DFT results

Task: estimate the r²SCAN+rVV10 with HSE06 band edges result for cubic CoSi(110) deposited on orthorhombic MoO3(100) (remark: this method failed a lab check: a barrier's change between two metals on one substrate).
Answer: Schottky barrier to the conduction band 0.184 eV and Schottky barrier to the valence band 3.02 eV

Q: What does r²SCAN+rVV10 with HSE06 band edges give for hexagonal Co(0001) deposited on cubic ZrO2(111) (remark: this method failed a lab check: a barrier's change between two metals on one substrate)?
A: The Schottky barrier to the conduction band is 1.47 eV and the Schottky barrier to the valence band is 3.53 eV.

Q: What does r²SCAN+rVV10 with HSE06 band edges give for P4/mmm TiAlN2(001) [rock salt (100)] on Pnma Sb2Se3(101) (remark: this method failed a lab check: a barrier's change between two metals on one substrate)?
A: The Schottky barrier to the conduction band is -0.0220 eV and the Schottky barrier to the valence band is 1.36 eV.

Q: What does r²SCAN+rVV10 with HSE06 band edges give for face-centered cubic Au(111) deposited on rhombohedral Th3N4(0001) (remark: this method failed a lab check: a barrier's change between two metals on one substrate)?
A: The Schottky barrier to the conduction band is 1.34 eV and the Schottky barrier to the valence band is 0.890 eV.

Task: estimate the r²SCAN+rVV10 with HSE06 band edges result for orthorhombic YSi(010) deposited on half-Heusler TaRuSb(110) (remark: this method failed a lab check: a barrier's change between two metals on one substrate).
Answer: Schottky barrier to the conduction band 0.789 eV and Schottky barrier to the valence band 0.458 eV

Q: What does r²SCAN+rVV10 with HSE06 band edges give for cubic TiN(100) deposited on NaCl-type TbN(100) (remark: this method failed a lab check: a barrier's change between two metals on one substrate; 4f levels left out)?
A: The Schottky barrier to the conduction band is -0.269 eV and the Schottky barrier to the valence band is 0.999 eV.

Task: estimate the r²SCAN+rVV10 with HSE06 band edges result for body-centered cubic Ta(100) deposited on scheelite-type CaZnF4(001) (remark: this method failed a lab check: a barrier's change between two metals on one substrate).
Answer: Schottky barrier to the conduction band 1.23 eV and Schottky barrier to the valence band 6.60 eV

Task: estimate the r²SCAN+rVV10 with HSE06 band edges result for tetragonal Mo5Ge3(110) deposited on cubic HfO2(110) (remark: this method failed a lab check: a barrier's change between two metals on one substrate).
Answer: Schottky barrier to the conduction band 1.76 eV and Schottky barrier to the valence band 3.67 eV

Task: estimate the r²SCAN+rVV10 with HSE06 band edges result for a Pt(111) contact to 1L arsenene (remark: this method failed a lab check: a barrier's change between two contacts, against spectra).
Answer: Schottky barrier to the conduction band 0.907 eV and Schottky barrier to the valence band 1.20 eV

Q: What does r²SCAN+rVV10 with HSE06 band edges give for hexagonal AuSn(0001) deposited on rhombohedral KPrO2(0001) (remark: this method failed a lab check: a barrier's change between two metals on one substrate; 4f levels left out)?
A: The Schottky barrier to the conduction band is 4.29 eV and the Schottky barrier to the valence band is 0.731 eV.

Q: What does r²SCAN+rVV10 with HSE06 band edges give for a Pd(100) contact to 1L HfS2 (remark: this method failed a lab check: a barrier's change between two contacts, against spectra)?
A: The Schottky barrier to the conduction band is 0.582 eV and the Schottky barrier to the valence band is 1.47 eV.

Q: What does r²SCAN+rVV10 with HSE06 band edges give for Fm-3m Ni(100) on Pnma MoO3(100) (remark: this method failed a lab check: a barrier's change between two metals on one substrate)?
A: The Schottky barrier to the conduction band is 0.233 eV and the Schottky barrier to the valence band is 2.97 eV.